Computed values

RbKCa2Sb2 in P4mm, Ba substituting for Rb, 1 in 4 by DFT-LDA (remark: doubtful: the moment doesn't fit the electron count, so bands are partly filled on this k-mesh) → net spin moment of the cell 0.609 μB, largest spin moment on one atom 0.050 μB